Computed values

Formula & Symmetry & Functional & Result & expt. \\
\hline
Nb4CN2 & I4/mmm & GGA-PBEsol & mass per unit volume 8.19 g/cm³; energy relative to competing phases 53 meV atom⁻¹; Fermi-level density of states 0.46 per eV per atom & - \\
CsKPtTe$_2$Se & P$\bar{1}$ & r²SCAN+rVV10 & mass per unit volume 5.39 g/cm³; cohesive energy of the solid 3.45 eV/atom & - \\
MgGeP2 & P41212 & r2SCAN meta-GGA & mass per unit volume 2.86 g/cm³; energy relative to competing phases 75 meV atom⁻¹; cohesive energy of the solid 3.42 eV/atom & MgGeP2 (sphalerite, F-43m): density = 2.92 g/cm³ (298 K, X-ray) \\
Ti$_3$TaRu$_3$Cu$_2$ & I4mm & r2SCAN meta-GGA & mass per unit volume 9.73 g/cm³; energy relative to competing phases 67 meV atom⁻¹; Fermi-level density of states 0.38 per eV per atom & - \\
Ag$_2$GaAl$_2$C & P$\bar{3}$ & r2SCAN meta-GGA & mass per unit volume 6.19 g/cm³; energy relative to competing phases 154 meV atom⁻¹; cohesive energy of the solid 3.86 eV/atom; Fermi-level density of states 0.20 per eV per atom & - \\
V$_2$Ga$_5$ & P4/mbm & r²SCAN+rVV10 & mass per unit volume 7.00 g/cm³; energy relative to competing phases -88 meV atom⁻¹; cohesive energy of the solid 3.89 eV/atom; Fermi-level density of states 0.19 per eV per atom & - \\
Sr$_2$Pb$_2$Ti$_3$O$_{10}$ & Imm2 & r2SCAN meta-GGA & mass per unit volume 6.67 g/cm³; cohesive energy of the solid 5.94 eV/atom & - \\
WMn$_2$Zn & Fm$\bar{3}$m & GGA-PBEsol & mass per unit volume 12.02 g/cm³; energy relative to competing phases 176 meV atom⁻¹; Fermi-level density of states 0.84 per eV per atom & - \\
CrB-type tantalum monoboride & - & r2SCAN meta-GGA & mass per unit volume 14.18 g/cm³; energy relative to competing phases -69 meV atom⁻¹; cohesive energy of the solid 7.96 eV/atom; Fermi-level density of states 0.20 per eV per atom & density = 14.28 g/cm³ \\
Cu2InAlSe2S2 & P1 & r2SCAN meta-GGA & mass per unit volume 4.78 g/cm³; energy relative to competing phases 42 meV atom⁻¹; cohesive energy of the solid 3.82 eV/atom & - \\
LaGa$_6$ & C2/m & r2SCAN meta-GGA & mass per unit volume 6.47 g/cm³; energy relative to competing phases -20 meV atom⁻¹; cohesive energy of the solid 3.41 eV/atom; Fermi-level density of states 0.17 per eV per atom & - \\
LiGdHg$_{30}$Se$_8$S$_{24}$ & Cm & r²SCAN+rVV10 & mass per unit volume 7.52 g/cm³; energy relative to competing phases 61 meV atom⁻¹ & - \\
Ga$_2$Si$_2$O$_7$ & C2/m & r2SCAN meta-GGA & mass per unit volume 4.47 g/cm³; energy relative to competing phases 60 meV atom⁻¹; cohesive energy of the solid 5.71 eV/atom & - \\
RbLuO2 & R-3m & r2SCAN meta-GGA & mass per unit volume 7.47 g/cm³; energy relative to competing phases -98 meV atom⁻¹; cohesive energy of the solid 5.64 eV/atom & density = 7.6 g/cm³ \\
Ca$_5$As$_3$ & P6$_3$/mcm & r²SCAN+rVV10 & mass per unit volume 3.39 g/cm³; energy relative to competing phases -29 meV atom⁻¹; cohesive energy of the solid 3.86 eV/atom; Fermi-level density of states 0.06 per eV per atom & density = 3.42 g/cm³ (Mn5Si3 type, X-ray density) \\
La$_3$YSe$_6$ & Ia$\bar{3}$ & r2SCAN meta-GGA & mass per unit volume 4.96 g/cm³; energy relative to competing phases 45 meV atom⁻¹; cohesive energy of the solid 5.38 eV/atom & - \\